Simulation summary

- monoclinic RuPt [C2/m, monoclinic]: r²SCAN (remark: doubtful: it includes the strain energy of another functional's geometry) alloy formation energy referenced to the P63/mmc phases of ruthenium and platinum 68.57 meV per atom